Computed values

Compound & Space group & System & Theory & Remark & Highest zone-center phonon frequency [cm⁻¹] \\
\hline
Fe4CoPtNi4 & Pm & - & EAM (force field) & without LO-TO splitting & 298 \\
NbCrN2 & P3m1 & - & PBE & without LO-TO splitting & 595 \\
ordered Ba0.5Ca0.5PbO3 & P4/mmm & - & MACE-MPA-0 (machine-learned potential) & without LO-TO splitting & 673 \\
ScAlO3 & Cm & - & MACE-MPA-0 (machine-learned potential) & without LO-TO splitting & 709 \\
ScGaO3 & C2/m & - & MACE-MPA-0 (machine-learned potential) & without LO-TO splitting & 686 \\
TiTa & Cmmm & -2.4% uniaxial strain parallel to [100] & CHGNet 0.3.0 (machine-learned potential) & without LO-TO splitting & 147 \\
ordered Cd0.5Zn0.5Cl2 & C2/m & - & BLYP+D3 & without LO-TO splitting & 261 \\
SnSi11 & R3 & - & PET-OMat-S (machine-learned potential) & without LO-TO splitting & 496 \\
wurtzite CdSe & P63mc & -1% uniaxial strain parallel to [0001] & PBEsol+D3(BJ) & without LO-TO splitting & 203 \\
MnFeF4 & Cmmm & - & MACE-MPA-0 (machine-learned potential) & without LO-TO splitting & 394 \\
Ag5CuSn2 & Pmm2 & - & PET-OMAD-S (machine-learned potential) & without LO-TO splitting & 167 \\
WNb & Pm-3m & at 4 gigapascals & PBEsol & without LO-TO splitting & 244 \\